Simulation summary

compound; case; method; remark; ω_harm (intensity-weighted mean) [cm^-1]
α-cristobalite SiO2(101) surface with 4.9 single silanol groups per nm²; "band of the Si-O stretch of OH bonded to Si (mixed with the wag of SiH2 bonded to N and O; the lower in wavenumber of 2 such; 2 modes per cell) at the reacting site after the step O-SiMe3* + SiH2(NEt2)2 → O-SiH2(NEt2)* + SiMe3(NEt2) (earlier: SiMe3(NMe2) binds at O-H and loses NMe2 as HNMe2), slab model with a cell area of 1.6 nm²"; rev-vdW-DF2; "such values missed their lab check in r2SCAN+rVV10; the product may have lower forms"; 883